Simulation summary

1. Ru3OsGa4Al4 (C2): r2SCAN with the gap of HSE06, with independent particles imaginary part of the film's refractive index at 365 nm 2.17
2. Sc6Sb2TeI6 (P-3m1): DFT (r2SCAN) formation energy from the elements -1.29 eV atom⁻¹
3. Cs2PtSe12 (P213): hybrid DFT (HSE06) calculated smallest direct gap 1.91 eV
4. Fe3Ni (#123): DFT (r2SCAN) highest magnetic moment on any atom 2.90 μ_B, Js 2.27 T, absolute spin polarisation at the Fermi level 57 %, energy gain of the FM state over the most stable alternative spin configuration 69 meV per magnetic atom
5. HfTaSi (#46): DFT (r2SCAN) formation energy from the elements -0.69 eV atom⁻¹
6. DyGaSn (P63/mmc), (10-12) surface: DFT (r2SCAN) γ_surf 0.65 J/m^2
7. Sr4Sb2Te (#122), temperature: 300: Boltzmann equation in PET-MAD, on a structure that the potential relaxed and DFT didn't fractional contribution of the wave-like channel to κph at T = 300 K from the BTE using a machine-learning potential (MLP) 15.84 %, Γ_4ph/Γ_total of heat-carrying modes (300 K, BTE, ML potential) 10.4 %, κ-weighted median phonon MFP (MLIP, BTE, 300 K) 10.5 nm, a-axis lattice thermal conductivity at 300 K (BTE, machine-learned potential) 1.48 W/(m K), BTE-calculated LTC along the b axis at 300 K using a machine-learning force field (MLFF) 1.48 W/(m K), c-axis κ_lat at 300 K from Boltzmann transport with a machine-learned force field 1.64 W/(m K)
8. Zr2O3 (#115): DFT (r2SCAN) ρ 6.79 g cm⁻³, energy relative to competing phases 24 meV/atom, E_coh per atom 7.36 eV atom⁻¹, DOS at EF 0.13 per eV per atom
9. Sc2AlZr2N5 (#12): DFT (r2SCAN) ρ 5.54 g cm⁻³, energy relative to competing phases 170 meV/atom, E_coh per atom 6.53 eV atom⁻¹, DOS at EF 0.23 per eV per atom
10. breathing pyrochlore LiGaCr4O8 (310) surface: r2SCAN+U γ_surf 1.58 J/m^2
11. Sr2Zr7O16 (#148): DFT (r2SCAN) bulk modulus K 187 GPa
12. TaF3 (Pm-3m): r2SCAN+rVV10 highest magnetic moment on any atom 0.89 μ_B, Js 0.33 T, absolute spin polarisation at the Fermi level 100 %, energy gain of the FM state over the most stable alternative spin configuration 16 meV per magnetic atom
13. K3NaMg2Si2O8 (#81): hybrid DFT (HSE06) calculated energy gap 5.89 eV
14. Pd5Zn2In2 (#123): DFT (r2SCAN) bulk modulus K 148 GPa
15. LiBaN (P42/mmc): r2SCAN+rVV10 formation energy from the elements -0.53 eV atom⁻¹
16. Mg3VO4 (Cmmm), temperature: 300, grain: 20: r2SCAN+U relative weight of four-phonon processes in the scattering of heat-conducting phonons at 300 K (r2SCAN+U Boltzmann transport) 7.2 %, r2SCAN+U BTE phonon MFP at 50% thermal conductivity accumulation at 300 K 53.5 nm
17. In3GaN4 (#31): r2SCAN+rVV10 formation energy from the elements -0.27 eV atom⁻¹
18. Al4CO4 (#36): hybrid DFT (HSE06) calculated energy gap 5.18 eV
19. AlSi4C4N (#26): r2SCAN+rVV10 formation energy from the elements -0.58 eV atom⁻¹
20. Lu3Au3Bi4 (#220): r2SCAN, Reuss's bound at 300 K r2SCAN Reuss-averaged bulk modulus at 300 K 75.1 GPa
21. LiTaN2 (#122): DFT (r2SCAN) modulus of elasticity in shear 46 GPa, E 117 GPa
22. ThAsTe2 (#63): r2SCAN+rVV10 Ep,mid/Ep,max of the three principal plasma energies 0.98, solar absorptance αs (flat surface) 43 %, visible light transmission (VLT) at 10 nm film thickness 47 %, plasmonic FOM (−Re ε/Im ε) at 1064 nm 1.97, optical reflectivity at a wavelength of 1064 nm 68 %, polarised reflectance contrast ΔR at 1064 nm 65 points
23. InGaN2 (#26): r2SCAN+rVV10 modulus of elasticity in shear 77 GPa, E 201 GPa
24. ScSeS (#2): AMSET without the carriers' screening of phonons (r2SCAN's bands fitted to HSE06's, with spin-orbit coupling) relative contribution of polar optical phonons to hole scattering in the pure crystal at 600 K 92 %, p-type power factor anisotropy at 600 K (AMSET, best-axis peak over worst-axis value at the same doping) 16.4, (S²σ)_max for hole doping along the highest-PF axis (AMSET, T = 600 K) 29.0 μW/(cm K²), AMSET electrical conductivity at 600 K for a hole concentration of 10¹⁹ cm⁻³ 26 S/cm, hole mobility at p = 10¹⁹ cm⁻³ and 600 K (AMSET) 16 cm²/Vs